First-principles data

r²SCAN ΔSCF on r²SCAN+rVV10 geometries predicts that a Cl atom (bonded to Si; Cl-Si 2.03 Å; one of 2 alike) of intact adsorbed Si2Cl6 on bare monoclinic HfO2(001) (coverage 0.95 per nm²) (remark: not checked against measurements; the surface is metastable, as it has a lower form; at best metastable, as a reacted form is lower) has a core-level Cl 2p3/2 binding-energy shift (relative to Cl bonded to Si in gaseous Si2Cl6) of -1.55 eV, an initial-state part of the Cl 2p3/2 shift (relative to Cl bonded to Si in gaseous Si2Cl6) of -0.47 eV and a final-state (screening) part of the Cl 2p3/2 shift (relative to Cl bonded to Si in gaseous Si2Cl6) of -1.08 eV.
PBEsol ΔSCF on r²SCAN+rVV10 geometries predicts that a Cl atom (in ClH2NOV; bonded to V) of the adsorbed product of the step O-VOCl2* + NH3 → O-VOCl(NH2)* + HCl (earlier: VOCl3 binds at O-H and loses Cl as HCl) on OH-terminated α-cristobalite SiO2(101) bearing 4.9 single Si–OH groups per square nanometer (adsorbed at a surface density of 0.61 × 10¹⁴ per cm²) (remark: not checked against measurements; the product may have lower forms) has a core-level Cl 2p3/2 binding-energy shift (relative to Cl bonded to V in gaseous VOCl3) of -1.31 eV.